DFT results

At the GGA-PBE level, cubic BaSnO3 in Pm-3m shows a computed energy gap of 0.82 eV. When it is measured, the band gap is 3.2 eV (perovskite). At the HSE06@PBE level, ferroelectric NaNO2 (+3% shear deformation between [001] and [100]) shows a computed energy gap of 4.40 eV. Experiment gives unstrained NaNO2 (Imm2) an optical gap of 3.14 eV (single crystal, 298 K, approximate, optical absorption edge).